Calculated properties

r2SCAN run on fcc Cu Σ7 (321)[-111] symmetrical tilt boundary containing Bi, substituting for Cu 1.1 Å from the boundary plane, one solute atom per 0.96 nm² (remark: this method missed its lab check) finished: E_seg relative to a substitutional site in bulk Cu (negative if bound) = -0.88 eV
r2SCAN molecular dynamics run on Mo(110)-(2×1)-O, 0.5 ML O in threefold hollow sites, one impact of a neutral 25 eV Ar atom, incident along the normal, aimed at a point 0.1 Å from the middle of the widest gap between the top atoms, on a line that passes 1.57 Å from Mo 0.1 Å below the top and 1.60 Å from Mo 0.1 Å below the top, slab at 0 K (remark: not checked against measurements; one trajectory, not a mean) finished: kinetic energy of the scattered Ar = 2.63 eV, fraction of incident energy retained by the reflected Ar = 10.5 %, angle between the outgoing direction of the reflected Ar and the surface normal = 10 °, angle between the incoming and outgoing velocity vectors of the reflected argon = 170 °
harmonic transition-state theory on r2SCAN+rVV10//rev-vdW-DF2 run on decomposition of surface-bound SiBrI3 to surface-bound SiBrI2 and I on Si-terminated ZrSi2(021) (c < a < b) (remark: the same calculation in rev-vdW-DF2 missed its lab check on barriers; an adsorbed state has a lower form, perhaps behind a barrier; no saddle, as the path falls straight to the products) finished: log10 of the rate constant of the forward reaction in s⁻¹ at 200 °C = 13.0, log10 of the rate constant of the forward reaction in s⁻¹ at 300 °C = 12.9, log10 of the rate constant of the forward reaction in s⁻¹ at 400 °C = 12.7
LAK on r2SCAN geometries run on amorphous In-Ga oxide (In:Ga = 3:1), In atom (bonded to 5 O; 3.85 Å from the defect) at an O vacancy with one H 2.3 Å away (charge -1; as H on metal; the missing O was bonded to 4 In; the metals nearest to the vacant site are Ga at 1.6 Å, In at 2.2 Å, In at 2.3 Å, In at 2.6 Å and In at 3.7 Å) (remark: such values missed their lab check, which had only other elements; a learned potential made the glass; it may ionize in a larger cell; metals trap two of the electrons, and in HSE06 such forms are almost never as stable as charge +1; the sign means little, as η is near 1) finished: C_Q (e²qQ/h) of ¹¹⁵In = -230 MHz
RPBE//r2SCAN+rVV10 run on α-AlF3(01-12) at the hexacoordinated surface site, ligand transfer F* + AlH(CH3)2 → H* + AlF(CH3)2, which hands H to a top Al atom (originally bonded to 6 F), 1.92 nm² cell (remark: r2SCAN+rVV10 missed its lab check on barriers; a higher saddle may lie on the way; a lower path may exist) finished: activation barrier from the start of the path = 0.97 eV, energy of the transition state relative to the isolated reactants = 0.29 eV, reverse barrier from the adsorbed products = 2.04 eV, overall energy barrier, desorption included (largest energy rise from any state to any later state) = 1.64 eV
PBEsol run on a single Sb adatom on Ag(111), unreacted with the surface (remark: the same calculation in r2SCAN+rVV10 missed its lab check) finished: atomic binding energy to the surface, referenced to the atom in vacuum (positive if bound) = 2.99 eV
HSE06-D3(BJ)//r2SCAN+rVV10 run on 3C-SiC(001)-2x1, H-covered except at the site, reaction Al(CH3)3(g) → Al(CH3)2* + CH3* (dissociative adsorption) at the two atoms of one dimer (bare Si and bare Si), 1.52 nm² cell (remark: not checked against measurements) finished: E_ads before reaction (negative = bound) = -1.43 eV, energy of the product relative to the separated reactants = -3.72 eV
rev-vdW-DF2 run on SiH3 adsorbed on Si-terminated tetragonal MoSi2(112) precovered with 4.0 PF3 per nm², 1.24 nm² cell (remark: the surface itself rearranges; the layer rearranges into a lower form than its reference; an adsorbed state may be short-lived; the layer has a lower arrangement that the search missed; the search may have missed a lower arrangement of the layer) finished: nearest-neighbour distance from adsorbate Si to surface Si = 2.37 Å, d_max(Si-H) within the adsorbate = 1.50 Å
PBEsol run on β-Si3N4(0001) with 6.0 NH2 and 6.0 NH per nm², band of the wag of NH2 bonded to Hf and Si (mixed with the skeletal bend at Si bonded to four N; the lower in wavenumber of 2 such; one mode per cell) at the reacting site after the step N-HfCl(NH2)2* + NH3 → N-Hf(NH2)3* + HCl (earlier: HfCl4 binds at N-H and loses Cl as HCl, then NH3 replaces the grafted group's Cl with NH2, releasing HCl (twice)), 1.5 nm² cell (remark: such values missed their lab check in r2SCAN+rVV10; the product may have lower forms; less sure, as it couples to atoms that were held) finished: harmonic frequency = 757 cm-1
ωB97M-V/C-PCM//B3LYP-D4 run on Ge–Si oxidation by HO2⁻(aq) in SiGe modeled as the GeH(SiH3)F-SiH3 cluster, 3 further explicit waters, etchant at 1 mol/L, multistep oxidation (remark: this method missed its lab check; ωB97M-V's barriers for Ge and SiGe are far above those from measured etch rates) finished: ΔG‡ at 25 °C (maximum rise in G from the reactants or any prior on- or off-path minimum) = 34.3 kJ mol⁻¹, log10(k_Eyring/s⁻¹) per bond at 25 °C with 1 mol/L etchant = 6.8
r2SCAN run on 4H-SiC (P63mc) with Be on 2.78% of the Si sites (1.3×10²¹ cm⁻³), periodic array of neutral dopants, site beside 4 C (hexagonal), at the undoped r2SCAN lattice, site symmetry 3m, no spin-orbit coupling (remark: not checked against measurements; another form is close in energy, and other methods may prefer it) finished: net magnetisation per impurity atom = 0.47 μ_B, local spin moment m_Be = 0.03 μ_B, spin moment on the atoms adjacent to Be = 0.19 μ_B
optB88-vdW//rev-vdW-DF2 run on CF3C(O)CC(CF)O* → CF3C(O)CCO* + CF* on Rh(100) (remark: the same calculation in rev-vdW-DF2 missed its lab check) finished: transition-state energy relative to the adsorbed reactant = 0.88 eV